DFT results

Rb₄Si₂GeCS₂ (Cm, No. 8) by PBE+D3 => theoretical smallest direct gap 1.117 eV
CrSi2 (P6422), at 1.5 GPa by GW (G0W0 from PBE) => theoretical smallest direct gap 0.659 eV [observed: CrSi2 (P6222) at ambient pressure: smallest direct gap 0.67 eV (optical absorption)]